Computed values

compound, space group, case, functional, elastic shear modulus [GPa], Young modulus [GPa], lab value
Li7Au2As3, P3m1, no spin, r²SCAN, 25, 65, -
cubic Ni₃Si, Pm3̄m, -, r²SCAN, 117, 303, Young's modulus 139.3 GPa
orthorhombic MgPtIn₂, Cmcm, -, r²SCAN, 21, 58, -
Sc2HfTe3, R-3, -, r²SCAN, 29.8, 78, -